DFT results

compound & symmetry & case & functional & remark & electron affinity [eV] \\
\hline
orthorhombic PbZrO$_3$ & - & (010) surface plane, top layer half a layer of O, then O, from the bulk band edges & DFT-HSE06 & - & 2.43 \\
PtSi3P2 & P1 & (014) surface, ending in Si0.5P0.5 (out of PtSi3P2) over PtSi3P2, from the bulk band edges & DFT-HSE06 & - & 4.68 \\
BaIn2As2 & P2/m & (10-1) surface, ending in In over In and In, from the bulk band edges & r2SCAN+rVV10 & - & 3.96 \\
ordered CuAlSe$_{0.5}$S$_{1.5}$ & C2, #5 & (110) surface plane, top layer Cu, then S and Cu, from the bulk band edges & DFT-HSE06 & - & 3.20 \\
half-Heusler ScNiSb & F$\bar{4}$3m, #216 & (111) surface plane, top layer Sc, then Ni, from the bulk band edges & DFT-HSE06 & - & 3.06 \\
Ba$_2$SrSb$_2$ & P2$_1$/c, #14 & (100) surface plane, top layer Ba, then Sb, from the bulk band edges & r2SCAN+rVV10 & - & 2.06 \\
HfTi$_2$Pt$_4$Sb$_4$ & I$\bar{4}$2m, #121 & (110) surface plane, top layer HfPt$_2$Sb$_2$, then Pt, from the bulk band edges & DFT-r2SCAN & - & 3.79 \\
Co3Sb4O6F6 & R3 & (02-21) surface, ending in half a plane of O2F2 over 2 Sb, from the bulk band edges & DFT-HSE06 & - & 3.10 \\
Sr$_2$BiInSe$_5$ & Cmc2$_1$, #36 & (010) surface plane, top layer Se, then Se, from the bulk band edges & r2SCAN+rVV10 & - & 4.50 \\
wurtz-kesterite Li$_2$CoSnS$_4$ & - & (010) surface plane, top layer S, then LiCoS, from the bulk band edges & DFT-r2SCAN & - & 4.35 \\
KSn2Br5 & I4/mcm & (101) surface, ending in half a plane of Br over Br and Sn, from the bulk band edges & r2SCAN+rVV10 & - & 3.87 \\
Ni$_3$Sn(PO$_4$)$_4$ & Pm, #6 & (001) surface plane, top layer O, then P, O, 2 O and Ni, from the bulk band edges & DFT-r2SCAN & The electron affinity lies outside the usual range, so it may be wrong & 9.22 \\
TiVO$_4$ & C2/m, #12 & (001) surface plane, top layer O, then O and Ti, from the bulk band edges & DFT-HSE06 & - & 4.27 \\
Sr2Co(BO3)2 & C2/m & (20-1) surface, ending in O over B, from the bulk band edges & r2SCAN+U & - & 2.15 \\
Y$_2$Ru$_2$O$_7$ & Fd$\bar{3}$m, #227 & (311) surface plane, top layer Y (out of Y$_3$Ru), then 1.5 O (out of 2 O), O, 2 O and YRu$_3$O$_2$, from the bulk band edges & DFT-r2SCAN & - & 3.35 \\
Rb$_2$MoS$_4$ & Pnma, #62 & (101) surface plane, top layer 2 S, then Rb, from the bulk band edges & r2SCAN+rVV10 & - & 3.89 \\
NaCl-type CsF & - & (210) surface plane, top layer CsF, then CsF, from the bulk band edges & DFT-HSE06 & - & -0.51 \\
Li$_3$Sr$_2$NbN$_4$ & Pnnm, #58 & (010) surface plane, top layer half a layer of N, then half a layer of Sr, half a layer of N and Li$_2$Nb, from the bulk band edges & DFT-r2SCAN & - & 1.74 \\
RbPbIO6 & P6322 & (10-10) surface, ending in Pb (out of PbI) over 2 O, 2 O, I (out of PbI) and 2 O, from the bulk band edges & DFT-r2SCAN & - & 4.48 \\
MnGa$_2$Se$_4$ & I$\bar{4}$, #82 & (100) surface plane, top layer half a layer of Se, then MnGa$_2$, from the bulk band edges & DFT-HSE06 & - & 4.33 \\
BaGdAuSe$_3$ & Cmcm, #63 & (130) surface plane, top layer Au, then BaSe, from the bulk band edges & DFT-HSE06 & - & 2.50 \\
MoO(PO$_4$) & Cc, #9 & (010) surface plane, top layer 2 O (out of MoO$_2$), then Mo (out of MoO$_2$) and O, from the bulk band edges & DFT-HSE06 & - & 5.31 \\
Cs2Au2SnS4 & Fddd & (001) surface, ending in CsAu over 2 S, from the bulk band edges & DFT-HSE06 & - & 2.58 \\
Ti2Pt2AlSb & I-42d & (001) surface, ending in half a plane of Pt over Ti2AlSb, from the bulk band edges & DFT-r2SCAN & - & 3.83 \\